Calculated properties

vdW-DF2 run on trigonal CsRhSe2 in P-3m1 finished: minimum optical phonon frequency ω_min at the Γ point (imaginary modes negative) = 50.81 cm^-1
PET-OMAD-S (machine-learned potential) run on trigonal CsRbZn2P2 in P-3m1 finished: minimum optical phonon frequency ω_min at the Γ point (imaginary modes negative) = 49.82 cm^-1